La-Ir-In compound LaIrIn2 in Pbcm, No. 57 by DFT (r2SCAN) -> density 9.97 g/cm³, energy above competing phases -11 meV/atom, cohesive energy 4.67 eV/atom, states at Fermi level 0.42 per eV per atom
BiInTa2O8 (bismuth indium tantalum oxide) in P-1, No. 2 by DFT (r2SCAN) -> calculated least direct gap 3.64 eV
Ti3ZnO in P4/mbm by DFT (r2SCAN) -> bulk modulus 153 GPa
In4AsP3 in Amm2, No. 38 by hybrid DFT (HSE06) -> electronic permittivity 9.71, lowest optical vibration at Γ 51 cm⁻¹, highest vibration at Γ, with the longitudinal shift 338 cm⁻¹
Sc2BiTe in Pbcm, (100) surface by DFT (r2SCAN) -> work function 3.4 eV
La-Mg compound LaMg12 in I4/mmm, No. 139 by DFT (r2SCAN) -> shear modulus 32 GPa, Young's modulus 75 GPa
Ga2GeS in I-42d, No. 122 by Boltzmann equation in r2SCAN+rVV10 -> share of the lattice thermal conductivity that is tunnelling between modes at 300 K by the Boltzmann equation in r2SCAN 1.93 %, ratio of the best direction's lattice thermal conductivity to the worst's at 300 K by the Boltzmann equation in r2SCAN 1.01, lattice thermal conductivity in its worst direction at 300 K by the Boltzmann equation in r2SCAN 10.80 W/(m K), mean width of the phonons, as a share of their frequency, at 300 K by the Boltzmann equation in r2SCAN 1.47 %, mean lattice thermal conductivity in r2SCAN with dispersion forces at 300 K 10.88 W/(m K)
La-Al compound LaAl in Cmcm, No. 63 by isotropic Eliashberg theory in r2SCAN -> superconducting temperature by isotropic Eliashberg theory in r2SCAN, with any correction for spin-orbit coupling 0.0 K